{"formula": "M-type LuTaO4", "sg": "C2/c", "case": "Fe substituting for Ta, 1 in 4", "xc": "PBEsol+SOC", "net spin magnetization integrated over the cell [Bohr magnetons]": 2.997, "maximum spin magnetic moment on a single atom [Bohr magnetons]": 2.167, "maximum absolute local orbital moment [Bohr magnetons]": 0.016}
{"formula": "hafnium vanadium oxide HfVO4", "sg": "No. 12", "case": "aluminum substituting for vanadium, 1 out of 6", "xc": "DFT-r2SCAN", "net spin magnetization integrated over the cell [Bohr magnetons]": 4, "maximum spin magnetic moment on a single atom [Bohr magnetons]": 0.795}
{"formula": "KBr3", "sg": "R-3m", "case": "Se substituting for Br (2-fold site), 1 in 24", "xc": "r2SCAN+rVV10", "net spin magnetization integrated over the cell [Bohr magnetons]": 1, "maximum spin magnetic moment on a single atom [Bohr magnetons]": 0.570}
{"formula": "palladium nickel sulfide Pd3NiS4", "sg": "No. 84", "case": "neutral nickel vacancy, 32-atom host supercell", "xc": "DFT-r2SCAN", "remark": "doubtful", "net spin magnetization integrated over the cell [Bohr magnetons]": 0.370, "maximum spin magnetic moment on a single atom [Bohr magnetons]": 0.043}
{"formula": "discandium trisulfide (Sc2S3)", "sg": "No. 148", "case": "titanium substituting for scandium (site 1 of 3), 1 out of 12", "xc": "DFT-r2SCAN", "net spin magnetization integrated over the cell [Bohr magnetons]": 1, "maximum spin magnetic moment on a single atom [Bohr magnetons]": 0.693}
{"formula": "SrLa2RuO6", "sg": "R-3", "case": "N substituting for O, 1 in 24", "xc": "DFT-PBEsol", "net spin magnetization integrated over the cell [Bohr magnetons]": 9, "maximum spin magnetic moment on a single atom [Bohr magnetons]": 1.353}
{"formula": "Y2SSe2", "sg": "Cmcm", "case": "neutral S vacancy, 30-atom cell", "xc": "r2SCAN+D3(BJ)", "remark": "doubtful: the moment doesn't fit the electron count, so bands are partly filled on this k-mesh", "net spin magnetization integrated over the cell [Bohr magnetons]": 0.889, "maximum spin magnetic moment on a single atom [Bohr magnetons]": 0.051}
{"formula": "laurionite-type BaHOCl", "case": "neutral hydrogen self-interstitial, 32-atom host supercell", "xc": "Hartree-Fock", "net spin magnetization integrated over the cell [Bohr magnetons]": 1, "maximum spin magnetic moment on a single atom [Bohr magnetons]": 0.077}